bare Ni(111) substrate, ordered monolayer of the alkyne C12H5F17 (R-C≡CH → RCC* + ½ H2, R = 1H,1H,2H,2H-perfluorodecyl), 1-molecule cell, 2.75 molecules/nm²; r2SCAN+rVV10 on rev-vdW-DF2 geometries (remark: not checked against measurements; uncertain by about 0.2 μB); change in the ferromagnetic slab's spin magnetic moment on monolayer formation: -1.4 μB per molecule
bare Co(0001), ordered monolayer of the carboxylic acid C13H10O2 (R-COOH → RCOO* + ½ H2, R = biphenyl-4-yl), 3.17 molecules per nm², 1 per cell; rev-vdW-DF2 (remark: not checked against measurements; uncertain by about 0.2 μB); change in the ferromagnetic slab's spin magnetic moment on monolayer formation: -0.1 μB per molecule